Computed values

## monoclinic F6NS2Sb (C2/m)
r2SCAN+D3(BJ) results
theoretical band gap: 2.76 eV

## RbLi2As (R-3m)
PBEsol results
theoretical band gap: 0.35 eV

## hexagonal CuSnZr (P6_3mc)
HISS results
theoretical band gap: 0.00 eV

## wurtsalt N2ZnZr
TASK results
theoretical band gap: 2.90 eV

## orthorhombic ordered Sn0.25Si0.75 (Pmm2)
HISS results
theoretical band gap: 0.36 eV

## tetragonal MgS3Zn2 (I-4m2), applied [001]–[110] shear of +1.5%
GW (G0W0 from r2SCAN) results
theoretical band gap: 3.95 eV

## rhombohedral ordered AlAs0.4Sb0.6 (R3m)
GW (G0W0 from HSE06) results
theoretical band gap: 1.68 eV

## B1 NY, under biaxial strain of +0.5% in the (001) plane
MVS results
theoretical band gap: 0.67 eV
lab value: unstrained NY (Fm-3m): band gap 1.5 eV